Calculated properties

We ran DD-r2SCAN on an O–Zn defect pair (OP–ZnGa) in gallium phosphide (spin-polarized, total moment 0 μB at charge state 0 and 1 μB at charge state -1) (remark: one charge is never the lowest (negative U); such values missed their lab check) and found that its vertical transition energy for radiative electron capture, initial charge state 0 is 0.21 eV, its E$_{abs}$ for electron photoemission to the conduction band from q = -1 (vertical) is 1.13 eV, its vertical transition energy for radiative hole capture, initial charge state -1 is 1.23 eV and its vertical excitation energy from the VBM to the defect level, initial charge state 0 is 2.14 eV.
We ran rev-vdW-DF2 on Si$_2$Cl$_6$(ads) on Si-terminated TiSi$_2$(111), C54 phase (remark: this method missed its lab check) and found that its surface binding energy of the adsorbate, E$_b$ (negative if bound) is -0.49 eV and its formation energy E$_f$ with respect to gaseous HCl, SiH$_4$ and H$_2$ is -5.24 eV.
When a Ge dangling bond (backed by three Si) near the interface of SiO2 on relaxed Si0.75Ge0.25(001) (0.5 Å into the Si0.75Ge0.25 from interface 2, total charge 0, reaction: Ge• + H2 → Ge-H + H) is calculated with RPBE (remark: one path at one site in one model; a doubtful saddle; no saddle lies above both ends; the same calculation in HSE06 missed its lab check), the activation energy of the forward reaction is 1.62 eV.
When B-doped wurtzite GaN with B on 16.7% of cation sites ((0001) layer biaxially strained by -1%, one Ga$_{40}$B$_8$N$_{48}$ quasirandom cell, no configurational averaging) is calculated with r2SCAN+rVV10, the mean Bader charge on Ga atoms is 1.66 e, the mean Bader charge on B atoms is 2.23 e and the mean Bader charge on N atoms is -1.76 e.